Simulation summary

| Formula | Symmetry | Case | Theory | Remark | Result |
|---|---|---|---|---|---|
| a single Mo adatom on monolayer 1T-SnS2 | - | unreacted with the surface | GGA-PBEsol | the same calculation in r2SCAN+rVV10 missed its lab check | E<sub>b</sub> = E<sub>slab</sub> + E<sub>atom</sub> − E<sub>slab</sub>+atom 5.00 eV |
| clean Si(001)-2×1 with one Sn atom at the nearest top-layer site of the same type, not bonded to the site | - | reaction SiH2Cl2(g) → SiHCl2* + H* (dissociative adsorption) at the two atoms of one dimer (bare Si and bare Si), 2.36 nm² surface cell | transition-state theory on RPBE//r2SCAN+rVV10 | r2SCAN+rVV10 missed its lab check on barriers | lg(r/s⁻¹) per free surface site, gas → TS, 1 Torr, 400 °C -2.3; lg(r/s⁻¹) per free surface site, gas → TS, 1 Torr, 600 °C -1.4; lg(r/s⁻¹) per free surface site, gas → TS, 1 Torr, 800 °C -0.8; lg(r/s⁻¹) per free surface site, gas → TS, 1 Torr, 1000 °C -0.4 |
| amorphous TiO<sub>2</sub> surface bearing 4.1 OH groups per nm² | - | MoO2Cl2 adsorbed, 1.46 nm² supercell | r2SCAN+rVV10 | not checked against measurements; one patch of a glass that a learned potential made | molecular E<sub>ads</sub>, negative for exothermic adsorption -1.39 eV |
| gaseous Al(CH2)(CH3)2 | - | - | ωB97X-D3(BJ) | - | dipole moment μ 0.17 D |
| 4H-SiC | P6<sub>3</sub>mc | niobium atom occupying a carbon lattice site (Nb<sub>C</sub>), Wyckoff 2a site with 4 Si neighbours, mean distance 1.89 Å, chemical potentials set to the elemental phases | r2SCAN with HSE06 band edges | not converged with the cell's size; not checked against measurements | defect formation enthalpy with the Fermi energy at midgap 8.14 eV; energetically most favorable charge state, Fermi level halfway between VBM and CBM 1 e |
| reaction Ir(EtCp)(cod)* → Ir(cyclo[C(CHCH3)CHCHCHCH])(cod)* + H* on Al/Ir-terminated IrAl(110) | - | cod: 1,5-cyclooctadiene | harmonic transition-state theory on rev-vdW-DF2 | this method missed its lab check on barriers | base-10 logarithm of the forward reaction rate constant in s⁻¹ at 200 °C 5.7; base-10 logarithm of the forward reaction rate constant in s⁻¹ at 300 °C 6.9; base-10 logarithm of the forward reaction rate constant in s⁻¹ at 400 °C 7.8; log10 of the reverse rate constant in s⁻¹ at 300 °C, per site at unit coverages -6.1; log10 of the reaction probability per gas-surface collision at 300 °C -2.7 |
| gaseous TeMeF | - | - | PBE0-D3(BJ) | - | interatomic distance between the central tellurium atom and the carbon atom of the ligand 2.116 Å; interatomic distance between the central tellurium atom and the fluorine atom of the ligand 1.916 Å; IAO atomic charge at the Te center 0.70 e; q(Te) of the central atom from Bader analysis 0.87 e |
| rocksalt-structured GaN with 16.7% of its cation sites taken by Zn and 16.7% by Si | - | 0 GPa, Ga<sub>32</sub>Zn<sub>8</sub>Si<sub>8</sub>N<sub>48</sub> quasirandom supercell, single configuration | r2SCAN+rVV10 | - | effective coordination number around Ga 5.7; mean interatomic distance from Ga to its bonded neighbors 2.090 Å; effective coordination number around Si 5.6; mean interatomic distance from Si to its bonded neighbors 1.921 Å; effective coordination number around Zn 5.8; mean interatomic distance from Zn to its bonded neighbors 2.171 Å |
| polar Pca2₁ phase of ZrO<sub>2</sub> with 9.38 cat.% Ca and compensating vacancies on 4.69% of O sites | - | mechanically free, single Zr<sub>29</sub>Ca<sub>3</sub>O<sub>61</sub> SQS, monodomain, long axis as 1, polarization as 3, sign of P taken from the fluorite reference | HSE | not checked against measurements; the polar phase is strongly distorted | elastic stiffness constant C<sub>11</sub> 249 GPa; elastic stiffness constant C<sub>22</sub> 383 GPa; elastic stiffness constant C<sub>33</sub> 335 GPa; elastic stiffness constant C<sub>23</sub> 120 GPa; elastic stiffness constant C<sub>13</sub> 44 GPa; elastic stiffness constant C<sub>12</sub> 105 GPa |
| the gas-phase ion-pair formation e⁻ + C5F12 → CF3CFCF2CF2CF3⁺ (rearranged) + F⁻ + e⁻ | - | parent molecule: perfluoropentane | r2SCAN-D4//ωB97X-D3(BJ) | not checked against measurements | minimum energy thermochemically required for the reaction at 0 K 10.71 eV |
| borosilicate glass with an atomic ratio B:Si = 4:15 (modeled as Si<sub>30</sub>B<sub>8</sub>O<sub>72</sub>) | - | reaction B-O + H2O → B-OH + H-O of one molecule with one B-O bond, for one 1.37 Å B–O bond chosen for a low-energy transition state, attacked B bonded to 3 O, leaving O bonded to 1 B and 1 Si with a bond angle of 124° | r2SCAN on r2SCAN+rVV10 geometries | not checked against measurements; the glass is a bond-switching model | initial-state energy (molecule next to the bond) referenced to the free gas and the bare glass -0.39 eV |
| the reaction SiF3I* → SiF3* + I* on Si-terminated C54-TiSi2(111) | - | - | harmonic transition-state theory on rev-vdW-DF2 | this method missed its lab check on barriers | base-10 logarithm of the forward reaction rate constant in s⁻¹ at 200 °C 10.0; base-10 logarithm of the forward reaction rate constant in s⁻¹ at 300 °C 10.4; base-10 logarithm of the forward reaction rate constant in s⁻¹ at 400 °C 10.7; log10 of the reverse rate constant in s⁻¹ at 300 °C, per site at unit coverages 1.7; log10 of the reaction probability per gas-surface collision at 300 °C -3.4 |
| Mo2N | I41/amd | Ta on Mo's site, rich limits set by the pure elements or spontaneous vacancies, ignoring other compounds | PBEsol on r2SCAN geometries | not checked against measurements; the host's order may not be its lowest; the perfect host can distort, which makes this less sure | heat of solution of bulk tantalum at the Mo-rich limit -1.37 eV; heat of solution of bulk tantalum at the N-rich limit -1.67 eV |
| adsorbed cyclo[C(CH)CCHCHCH] on the Si-terminated PtSi(011) surface (axes b < a < c) | - | - | rev-vdW-DF2 | - | q<sub>ads</sub> (Bader) -1.34 e; ΔΦ<sub>ads</sub> at an area of 1.58 nm² per adsorbate -0.45 eV; ω<sub>max</sub> of the adsorbate (harmonic) 3141 cm-1 |
| gaseous GeMe(NMe2) | - | name: (dimethylamido)(methyl)germanium | binary-encounter-Bethe (BEB) theory on Hartree-Fock orbitals with an ωB97M-V threshold | not checked against measurements | k<sub>ion</sub> (Maxwellian electrons, k<sub>BT</sub> = 2 eV) 6.9e-16 m³/s; k<sub>ion</sub> (Maxwellian electrons, k<sub>BT</sub> = 3 eV) 4.3e-15 m³/s; k<sub>ion</sub> (Maxwellian electrons, k<sub>BT</sub> = 5 eV) 2.3e-14 m³/s; k<sub>ion</sub> (Maxwellian electrons, k<sub>BT</sub> = 10 eV) 1.1e-13 m³/s |
| non-crystalline InGaZnO<sub>4</sub> | - | O atom (bonded to 2 Ga and 1 Zn; to 3 Ga without the defect; 1.62 Å from the defect) at an O vacancy (charge 0; the missing O was bonded to 2 Ga and 1 Zn; nearest metals Ga at 1.1 Å, Zn at 2.1 Å, Ga at 2.8 Å, Ga at 3.0 Å and Ga at 3.2 Å) | LAK on r2SCAN geometries | such values missed their lab check; a learned potential made the glass | ¹⁷O quadrupole coupling C_Q (eQV_zz/h) 4.13 MHz |
| β-Si<sub>3</sub>N<sub>4</sub>(0001) (NH<sub>2</sub>: 6.0/nm², NH: 6.0/nm²) | - | reaction N-H* + SiH2I2 → N-SiHI2* + H2 (first ligand exchange), 1.50 nm² supercell | HSE06-D3(BJ)//r2SCAN+rVV10 | - | slab LUMO energy relative to vacuum after the reaction step (any gaseous product removed) -1.67 eV |
| indium–tungsten neutral-atom pair in isolation | - | lowest-lying state found, unrestricted orbitals | scalar-relativistic r2SCAN | - | expectation value of S² at a separation of 1.5 Å 3.87; expectation value of S² at a separation of 1.6 Å 3.85; expectation value of S² at a separation of 1.8 Å 3.87; expectation value of S² at a separation of 2 Å 8.89; expectation value of S² at a separation of 2.2 Å 8.99; expectation value of S² at a separation of 2.4 Å 8.78 |
| the gas-phase dissociative electron attachment e⁻ + InMe2(iPr) → InMe2⁻ + iPr | - | - | B2GP-PLYP-D3(BJ)//ωB97X-D3(BJ) | not checked against measurements | minimum energy thermochemically required for the reaction at 0 K 1.02 eV |
| surface dissociation step SiHI* + * → SiH* + I* on Ni/Si-terminated NiSi(111) | - | - | rev-vdW-DF2 | this method missed its lab check | E<sub>a</sub> from the adsorbed reactant 0.34 eV |
| gas-phase dissociative electron attachment e⁻ + Ti(NMe2)4 → Ti(NMe2)3 + NMe2⁻ | - | - | B2GP-PLYP-D3(BJ)//ωB97X-D3(BJ) | not checked against measurements | minimum energy thermochemically required for the reaction at 0 K 3.17 eV |
| the gas-phase dissociation WMe → W + CH3 | - | - | PBE0-D3(BJ)//ωB97X-D3(BJ) | not checked against measurements; a ground state's spin is unsure | BDE(0 K) 2.65 eV |
| Hf1 Si1 | Pnma | (111) surface plane, outer planes as cut: Si/Hf/Si/Si at depths of 0.0/0.1/0.8/1.2 Å, axes: 6.9 × 3.8 × 5.2 Å | optB88-vdW//rev-vdW-DF2 | not checked against measurements | surface energy per unit area (at mid-range chemical potentials) 2.22 J/m^2 |
| single F-for-O substitution in an amorphous oxide with cation composition In:Ga:Zn = 1:4:1 | - | defect charge +1, fluoride anion with Ga–F bonds of 1.91 Å and 1.95 Å | r²SCAN | a learned potential made the glass | harmonic frequency of the defect's highest localized mode with the host clamped 436 cm-1; net atomic charge of that F from Bader analysis -0.79 e |